monoclinic HfO2, complex of hydrogen in an interstitial position and fluorine in an interstitial position, charge +1, C1 symmetry, local vibrational mode: the 3rd highest of 3, a bend or wag of H across its bond to O
functional: r²SCAN
remark: may lie within the host's longitudinal optical band
harmonic frequency: 840 cm^-1
harmonic LVM frequency with one ¹⁶O located 0.97 Å from the defect H replaced by ¹⁸O: 838 cm^-1

amorphous SiO2 with 4.1 OH per nm², band of the rock of CH3 bonded to C (mixed with the rock of CH3 bonded to N; rock of CH2 bonded to C and N; the highest in wavenumber of 4 such; one mode per cell) at the reacting site after the step O-H* + Hf(NEtMe)4 → O-Hf(NEtMe)3* + HNEtMe, 1.5 nm² cell
functional: r2SCAN+rVV10
remark: such values missed their lab check in r2SCAN+rVV10; one small patch, and a learned potential made the glass; the product may have lower forms
harmonic vibrational frequency: 1231 cm^-1

(OH + H)/Si(100)-(2×1) with one pair on every dimer and all pairs oriented alike along the row, band of the symmetric Si-O stretch of O bonded to two Si (mixed with the symmetric Si-C stretch of CH3 bonded to Si; motion of the slab's own bonds; one mode per cell) at the reacting site after the step O-H* + SiMe3(NMe2) → O-SiMe3* + HNMe2, supercell cross-section 1.2 nm²
functional: rev-vdW-DF2
remark: the product may have lower forms
harmonic vibrational frequency: 535 cm^-1

GaN(10-10) with 1 ML OH atop surface Ga and 1 ML H atop surface N (one per site), band of the bend of NH bonded to three Ga (the higher in wavenumber of 2 such; 10 modes per cell), supercell cross-section 1.0 nm²
functional: GGA-PBEsol
intensity-weighted harmonic frequency ΣI_iω_i/ΣI_i: 956 cm^-1

4H-SiC, complex of silicon on the carbon site and a magnesium-on-silicon substitution, 4H polytype, charge 0, C3v symmetry, local vibrational mode: the highest of 2, mostly of atoms other than the defect's Mg, 2-fold degenerate, in a phonon gap
functional: RPBE at r2SCAN's lattice
remark: its lab check passed, but had no case like this
harmonic frequency: 689 cm^-1

gaseous SiHCl⁻, doublet, anion of: chlorosilylene
functional: ωB97X-D3(BJ)
harmonic vibrational wavenumber (mode 1 of 3, in increasing order): 375 cm^-1
harmonic vibrational wavenumber (mode 2 of 3, in increasing order): 748 cm^-1
harmonic vibrational wavenumber (mode 3 of 3, in increasing order): 1920 cm^-1

β-Si3N4(0001) with 6.0 NH2 and 6.0 NH per nm², band of the antisymmetric N-H stretch of weakly hydrogen-bonded NH2 bonded to Si (9 modes per cell), 1.5 nm² cell
functional: rev-vdW-DF2
remark: such values missed their lab check in r2SCAN+rVV10
intensity-weighted harmonic frequency ΣI_iω_i/ΣI_i: 3491 cm^-1

zinc-blende Si0.5Ge0.5 (space group F-43m, cubic), boron-on-germanium substitution, an ordered alloy, charge -1, Td symmetry, local vibrational mode: the 2nd highest of 2, 3-fold degenerate, in a phonon gap
functional: HSE06 at r2SCAN's lattice
remark: its lab check passed, but had no case like this
vibrational wavenumber in the harmonic approximation using a cell with 64 sites and a single k point: 293 cm^-1

2H-MoS2, complex of a tantalum-on-molybdenum substitution and a nitrogen-on-sulfur substitution, 2H polytype, at the measured lattice, charge 0, Cs symmetry, local vibrational mode: the 3rd highest of 4
functional: HSE
harmonic frequency: 534 cm^-1

gaseous Mn(CO)⁻, quintet, anion of: carbonylmanganese
functional: ωB97X-D3(BJ)
harmonic vibrational wavenumber (mode 1 of 4, in increasing order): 184 cm^-1
harmonic vibrational wavenumber (mode 2 of 4, in increasing order): 201 cm^-1
harmonic vibrational wavenumber (mode 3 of 4, in increasing order): 286 cm^-1
harmonic vibrational wavenumber (mode 4 of 4, in increasing order): 1900 cm^-1

AlN(10-10) with 1 ML NH2 atop surface Al and 1 ML H atop surface N (one per site), band of the N-H stretch of weakly hydrogen-bonded NH bonded to three Al (one mode per cell) at the reacting site before the step N-H* + Hf(NEtMe)4 → N-Hf(NEtMe)3* + HNEtMe, supercell cross-section 0.9 nm²
functional: GGA-PBEsol
harmonic vibrational frequency: 3140 cm^-1

hydroxylated α-Al2O3(0001), with 15.3 bridging OH per nm², loss peak (mostly the O-H stretch of OH bonded to two Al; the higher in wavenumber of 2 such) in the infrared difference spectrum (after less before, reacting groups only, field normal to the surface, 20 cm-1 line width) of the step O-H* + HfCl4 → O-HfCl3* + HCl, 1.4 nm² cell
functional: r2SCAN+rVV10
remark: such values missed their lab check in r2SCAN+rVV10; the product may have lower forms
harmonic vibrational frequency: 3865 cm^-1